{"compound": "CCN adsorbed on Si-terminated NbSi2(10-12)", "method": "rev-vdW-DF2", "remark": "the surface itself rearranges", "shortest C–Si bond length between adsorbate and surface [Å]": 1.89, "shortest C–Nb bond length between adsorbate and surface [Å]": 2.26, "shortest N–Si bond length between adsorbate and surface [Å]": 1.81, "shortest N–Nb bond length between adsorbate and surface [Å]": 2.19, "r(C–C) within the adsorbate [Å]": 1.44, "carbon–nitrogen bond length in the adsorbate [Å]": 1.35}
{"compound": "amorphous In-Ga-Zn oxide (In:Ga:Zn = 1:4:1)", "system": "H on metal at an O vacancy holding two H (charge 0)", "method": "LAK on r²SCAN geometries", "remark": "such values missed their lab check, which had only other elements; a learned potential made the glass", "mean magnitude of the ²H quadrupolar coupling constant C_Q over 4 sites [MHz]": 0.083, "min abs(C_Q) for ²H over 4 sites [MHz]": 0.072, "maximum magnitude of the ²H quadrupolar coupling constant C_Q over 4 sites [MHz]": 0.100, "standard deviation (1σ) of the magnitude of the ²H quadrupolar coupling constant C_Q over 4 sites [MHz]": 0.013}
{"compound": "wurtzite ZnO", "space_group": "P63mc", "system": "Cu on Zn's site next to a vacancy of Zn, charge 0, spin 3/2, about C1 symmetry, nucleus: Zn with 4 O at 1.94 to 2.01 Å, 4.57 Å from the atom with the most spin", "method": "HSE", "remark": "sensitive to the k-mesh; the isotropic part lacks core polarization", "smallest-magnitude principal value of the ⁶⁷Zn hyperfine tensor [MHz]": -5.60, "intermediate-magnitude principal value of the ⁶⁷Zn hyperfine tensor [MHz]": -5.94, "⁶⁷Zn principal hyperfine coupling constant (largest in magnitude) [MHz]": -7.50}
{"compound": "SiICH3 on Si-terminated tetragonal WSi2(112)", "method": "rev-vdW-DF2", "minimum Si-Si bond length between adsorbate and surface [Å]": 2.28, "shortest Si–W bond length between adsorbate and surface [Å]": 2.58, "carbon–hydrogen bond length in the adsorbate [Å]": 1.10, "carbon–silicon bond length in the adsorbate [Å]": 1.88, "silicon–iodine bond length in the adsorbate [Å]": 2.53}